{"formula": "ZrMoN2", "sg": "Pnma", "case": "(112) surface", "xc": "DFT-r2SCAN", "surface energy [J m-2]": 2.01}
{"formula": "tetragonal K2SnTe5 (101) surface", "sg": "I4/mcm, #140", "xc": "DFT-r2SCAN", "remark": "may be polar", "surface energy [J m-2]": 0.33}
{"formula": "wurtzite-derived β-CuGaO2 (010) surface", "xc": "r²SCAN+U+rVV10", "surface energy [J m-2]": 1.34}
{"formula": "tetragonal TiO2 (112) surface", "sg": "P4_2/nmc, #137", "xc": "DFT-r2SCAN", "surface energy [J m-2]": 0.92, "measured": "TiO2 (rutile, P42/mnm): mean surface energy 2.2 J/m² (anhydrous surface)"}
{"formula": "tetragonal Cr2Mn3 (001) surface", "sg": "I4/mmm, #139", "xc": "r²SCAN+rVV10", "surface energy [J m-2]": 2.22}
{"formula": "hexagonal V9Os3Ir2B22 (0001) surface", "sg": "P-6m2, #187", "xc": "DFT-r2SCAN", "surface energy [J m-2]": 3.01}
{"formula": "tetragonal PtHg (210) surface", "sg": "P4/mmm, #123", "xc": "DFT-r2SCAN", "surface energy [J m-2]": 0.87}
{"formula": "monoclinic Ca3Zn3Sc2S9 (111) surface", "sg": "C2/c, #15", "xc": "DFT-r2SCAN", "remark": "perhaps lowered by a distortion", "surface energy [J m-2]": 0.58}
{"formula": "CeMnFeB6", "sg": "Imm2", "case": "(110) surface", "xc": "DFT-r2SCAN", "surface energy [J m-2]": 2.33}
{"formula": "orthorhombic ZrFe4Si2 (110) surface", "sg": "Pnnm, #58", "xc": "DFT-r2SCAN", "surface energy [J m-2]": 2.10}
{"formula": "rhombohedral KYO2 (10-17) surface", "sg": "R-3m, #166", "xc": "r²SCAN+rVV10", "surface energy [J m-2]": 0.90}
{"formula": "triclinic KLiLa5MoTc4O18 (114) surface", "sg": "P1, #1", "xc": "DFT-r2SCAN", "remark": "may be polar", "surface energy [J m-2]": 1.31}